DFT results

CuAg3In4S8 (space group Pm, monoclinic) was studied in PBE (remark: doubtful: it includes the strain energy of another functional's geometry), where its energy of mixing from AgInS2 and CuInS2 in the Ama2 structure equals 9.092 meV/atom.